K<sub>2</sub>Ge<sub>2</sub>H<sub>4</sub>ICl (Pm, no. 6) by vdW-DF-cx => volume 23 Å³ per atom
Ta<sub>4</sub>Pt<sub>5</sub> (I4/mmm, no. 139) by MS-PBEl => density of states within about 0.2 eV of the Fermi level 0.950 states/eV per atom